Cd$_3$ZnSSe$_3$ (space group Pm), neutral Zn vacancy, 32 atoms per supercell, pure elements as reference / optB88-vdW (remark: doubtful: it includes the strain energy of another functional's geometry) / formation energy 3.19 eV
La2FeCoO6 (space group R-3), (11-20) surface, 8.2 Å film / r2SCAN / ionization potential 4.93 eV
PdCu2 (space group I4/mmm), (001) surface, 13.4 Å film / HSE06 / density of states within about 0.2 eV of the Fermi level 0.208 states/eV per atom
TaPd$_2$ (space group Immm), W substituting for Pd, substituted fraction x = 1/18 / PBEsol / substitution energy 2.24 eV